DFT results

crystal	symmetry	method	theoretical Eg^dir [eV]
Cu2HgAl2S5	Cm	DFT-HSE06	1.688